Calculated properties

monoclinic HfO₂(111̄) with a monoclinic ZrO₂(111̄) overlayer was studied in r2SCAN+rVV10 with HSE06 band edges, where its valence-band offset (ZrO₂ minus HfO₂) equals -0.201 eV and its conduction-band offset (ZrO₂ minus HfO₂) equals -0.665 eV. Within r2SCAN+rVV10 with HSE06 band edges, ZnSe(100) with a CaS(100) overlayer is found to have a valence-band offset (CaS minus ZnSe) of -0.793 eV and a conduction-band offset (CaS minus ZnSe) of 0.261 eV. Within r2SCAN+rVV10 with HSE06 band edges, Rb₂Se(111) with a ZnGa₂O₄(111) overlayer is found to have a valence-band offset (ZnGa₂O₄ minus Rb₂Se) of -1.09 eV and a conduction-band offset (ZnGa₂O₄ minus Rb₂Se) of 0.703 eV. Fm-3m CaO(100) on P21/m Zn3Mo2O9(10-2), fit 2 was studied in r2SCAN+rVV10 with HSE06 band edges, where its valence-band offset (CaO minus Zn₃Mo₂O₉) equals 0.801 eV and its conduction-band offset (CaO minus Zn₃Mo₂O₉) equals 1.71 eV. AlP(111)A with a CeO₂(111) overlayer, coincidence cell 2 was studied in r2SCAN+rVV10 with HSE06 band edges, where its valence-band offset (CeO₂ minus AlP) equals -2.11 eV and its conduction-band offset (CeO₂ minus AlP) equals -0.896 eV. KCl(110) with a MoO₃(100) overlayer was studied in r2SCAN+rVV10 with HSE06 band edges, where its valence-band offset (MoO₃ minus KCl) equals -1.80 eV and its conduction-band offset (MoO₃ minus KCl) equals -5.19 eV. Fdd2 Sr3P4(100) on P63/mmc WSe2(0001) was studied in r2SCAN+rVV10 with HSE06 band edges, where its valence-band offset (Sr₃P₄ minus WSe₂) equals 0.291 eV and its conduction-band offset (Sr₃P₄ minus WSe₂) equals 0.376 eV. Within r2SCAN+rVV10 with HSE06 band edges, AlGaAs₂(001) [zincblende (100)] with a LiF(100) overlayer is found to have a valence-band offset (LiF minus AlGaAs₂) of -5.68 eV and a conduction-band offset (LiF minus AlGaAs₂) of 4.42 eV. F-43m GaP(110) on Pnnm InS(100) was studied in r2SCAN+rVV10 with HSE06 band edges, where its valence-band offset (GaP minus InS) equals 1.43 eV and its conduction-band offset (GaP minus InS) equals 1.76 eV. Pna21 MgGeN2(010) on Pca21 Bi2MoO6(100) was studied in r2SCAN+rVV10 with HSE06 band edges, where its valence-band offset (MgGeN₂ minus Bi₂MoO₆) equals 0.272 eV and its conduction-band offset (MgGeN₂ minus Bi₂MoO₆) equals 1.39 eV. Within r2SCAN+rVV10 with HSE06 band edges, AuBr(001) with a NaF(100) overlayer is found to have a valence-band offset (NaF minus AuBr) of -2.85 eV and a conduction-band offset (NaF minus AuBr) of 3.48 eV. BaMg₂Bi₂(0001) with a BaHfN₂(001) overlayer was studied in r2SCAN+rVV10 with HSE06 band edges, where its valence-band offset (BaHfN₂ minus BaMg₂Bi₂) equals -1.96 eV and its conduction-band offset (BaHfN₂ minus BaMg₂Bi₂) equals -0.386 eV. KCl(100) with a PbSe(100) overlayer was studied in r2SCAN+rVV10 with HSE06 band edges, where its valence-band offset (PbSe minus KCl) equals 3.38 eV and its conduction-band offset (PbSe minus KCl) equals -2.90 eV. Within r2SCAN+rVV10 with HSE06 band edges, ZnP₂(001) with a TeO₃(011̄2) overlayer is found to have a valence-band offset (TeO₃ minus ZnP₂) of -1.93 eV and a conduction-band offset (TeO₃ minus ZnP₂) of -0.905 eV. Within r2SCAN+rVV10 with HSE06 band edges, Ibam SiS2(110) on F-43m AlAs(110) is found to have a valence-band offset (SiS₂ minus AlAs) of -1.87 eV and a conduction-band offset (SiS₂ minus AlAs) of 0.0225 eV. Within r2SCAN+rVV10 with HSE06 band edges, F-43m AlSb(111)B on R-3m Sb2Te2Se(0001) is found to have a valence-band offset (AlSb minus Sb₂Te₂Se) of 0.384 eV and a conduction-band offset (AlSb minus Sb₂Te₂Se) of 1.73 eV.